Computed values

Compound & Symmetry & System & Functional & Remark & Result \\
\hline
NiSb2O4 & P42/mbc & neutral Ni vacancy, 28-atom cell & LDA & not the ground state & net spin moment of the cell 4 μB; largest spin moment on one atom 1.436 μB \\
Na2Cu2TeO6 & C2/m & N_O defect (4-fold site), 1 of 24 replaced & r2SCAN & - & net spin moment of the cell 1 μB; largest spin moment on one atom 0.651 μB \\
Al3SbP2 & Cc & neutral V_Sb defect, 36 atoms per supercell & mBJ & doubtful & net spin moment of the cell 0.000 μB; largest spin moment on one atom 0.000 μB \\
ordered Hf0.25Zr0.75O2 & Pmm2 & neutral Li_i defect, 24 atoms per supercell & PBEsol & - & net spin moment of the cell 1 μB; largest spin moment on one atom 0.182 μB \\
4H-ZnS & - & In_Zn defect (site 2 of 2), doped with 25% indium & WC & doubtful: the moment doesn't fit the electron count, so bands are partly filled on this k-mesh & net spin moment of the cell 0.632 μB; largest spin moment on one atom 0.142 μB \\
lithium niobium bismuth oxide (Li2NbBiO6) & R-3 & Zr_Nb defect, 1 of 4 replaced & PBEsol & - & net spin moment of the cell 0.960 μB; largest spin moment on one atom 0.056 μB \\
lutetium aluminum oxide (LuAlO3) & R3m & Ti_Lu defect, 1 of 7 replaced & PBE & doubtful & net spin moment of the cell 0.999 μB \\
CsIO3 & R3m & neutral I interstitial, 35-atom cell & r2SCAN & - & net spin moment of the cell 1 μB; largest spin moment on one atom 0.352 μB \\
ordered In0.5Ga0.5N & P3m1 & C_N defect (next to 1 Ga and 3 In), 1 of 18 replaced & PBEsol & doubtful: the moment doesn't fit the electron count, so bands are partly filled on this k-mesh & net spin moment of the cell 0.778 μB; largest spin moment on one atom 0.164 μB \\
ordered Hf0.25Ti0.75O2 & Cmmm & Nb_Ti defect (site 1 of 2), 1 of 6 replaced & PBEsol & - & net spin moment of the cell 0.967 μB; largest spin moment on one atom 0.168 μB \\
potassium sodium chloride (K2NaCl3) & P-3m1 & Se_Cl defect (next to 6 K), 16.7% Se doping, in-plane biaxial strain of +1.5%, (0001) orientation (pseudocubic {111}) & PBEsol+D3(BJ) & - & net spin moment of the cell 1 μB; largest spin moment on one atom 0.952 μB \\
magnesium zinc oxide (Mg2ZnO3) & P-3m1 & Sb_Zn defect, 1 of 6 replaced & r²SCAN+D3(BJ)-ATM & doubtful & net spin moment of the cell 0.125 μB; largest spin moment on one atom 0.009 μB \\
hafnium zirconium titanium oxide (HfZr2TiO8) & Fmm2 & Cl_O defect (4-fold site), 1 of 16 replaced & LAK & - & net spin moment of the cell 1 μB; largest spin moment on one atom 0.880 μB \\
cubic SrTiO3 & Pm-3m & neutral Sr_Ti defect, 40 atoms per supercell & optB86b-vdW & doubtful & net spin moment of the cell 0.195 μB; largest spin moment on one atom 0.024 μB \\
zirconium tin carbide (ZrSnC2) & P3m1 & neutral V_Zr defect (site 3 of 4), 48 atoms per supercell & r²SCAN+D3(BJ)-ATM & doubtful: the moment doesn't fit the electron count, so bands are partly filled on this k-mesh & net spin moment of the cell 0.659 μB; largest spin moment on one atom 0.155 μB \\
w-AlN & - & C_N defect, 1 of 18 replaced & rSCAN & - & net spin moment of the cell 1 μB; largest spin moment on one atom 0.312 μB \\
ordered Hf0.5Zr0.5S2 & P-3m1 & P_S defect (next to 3 Hf), +1.5% biaxial strain in the (0001) plane, 1/16 doping & PBE+D3(BJ) & doubtful & net spin moment of the cell 0.307 μB; largest spin moment on one atom 0.054 μB \\
ZnSiO3 & Imm2 & neutral V_Zn defect, 30 atoms per supercell & AM05 & - & net spin moment of the cell 1.909 μB; largest spin moment on one atom 0.284 μB \\
stishovite (SiO2) & - & Bi_Si defect, 1 of 8 replaced & r2SCAN & doubtful & net spin moment of the cell 0.499 μB; largest spin moment on one atom 0.133 μB \\
In3Al2PAs4 & Cm & Sn substituting for As (site 1 of 4), 1 in 12 & r2SCAN & doubtful: the moment doesn't fit the electron count, so bands are partly filled on this k-mesh & net spin moment of the cell 0.557 μB; largest spin moment on one atom 0.098 μB \\
lithium cobalt oxide (LiCo2O4) & P2/m & neutral V_Li defect, 28 atoms per supercell & PBE & - & net spin moment of the cell 4.994 μB; largest spin moment on one atom 0.519 μB \\
Sr2CrO4Cl & Pbcm & neutral C_i defect, 32 atoms per supercell & r2SCAN & - & net spin moment of the cell 6 μB \\
Ru-Co-Sn compound Ru2CoSn & Fm-3m & Mn_Ru defect, 1 of 16 replaced & PBE & doubtful & net spin moment of the cell 28.2 μB \\
SnGe3Si2N8 & Pm & Ga_Si defect (site 1 of 2), 1 of 4 replaced & PBEsol & doubtful: the moment doesn't fit the electron count, so bands are partly filled on this k-mesh & net spin moment of the cell 0.632 μB; largest spin moment on one atom 0.164 μB \\
KCrP2S7 & C2 & neutral S vacancy (site 4 of 4), 33-atom cell & PBEsol & - & net spin moment of the cell 9 μB; largest spin moment on one atom 2.852 μB \\
phenacite-type Ge3N4 & - & neutral V_Ge defect, 28 atoms per supercell & PBE & - & net spin moment of the cell 4 μB; largest spin moment on one atom 1.006 μB \\
triclinic KIO3 & P1 & Si_I defect (site 4 of 4), doped with 25% silicon & revTPSS & - & net spin moment of the cell 0.989 μB; largest spin moment on one atom 0.141 μB \\
zinc manganese oxide (Zn2Mn3O8) & P6_3mc & neutral Zn_i defect, 26 atoms per supercell & PBEsol & - & net spin moment of the cell 16 μB; largest spin moment on one atom 2.158 μB \\
potassium tantalum niobium oxide (K3Ta2NbO9) & P4/mmm & neutral V_O defect (site 2 of 4), 30 atoms per supercell & PBE & doubtful: the moment doesn't fit the electron count, so bands are partly filled on this k-mesh & net spin moment of the cell 0.932 μB; largest spin moment on one atom 0.127 μB \\
hafnium titanium tin oxide (Hf2TiSnO8) & P2 & H_O defect (site 4 of 4), 1 of 32 replaced & PBE & - & net spin moment of the cell 1 μB; largest spin moment on one atom 0.248 μB \\
bridgmanite (MgSiO3) & Pnma & neutral Mg vacancy, 40-atom cell & PBEsol+D3 & - & net spin moment of the cell 2 μB; largest spin moment on one atom 0.274 μB \\
HfZrSi2O8 & I-4 & neutral Si vacancy (site 2 of 2), 24-atom cell & PBE & - & net spin moment of the cell 4 μB; largest spin moment on one atom 0.431 μB \\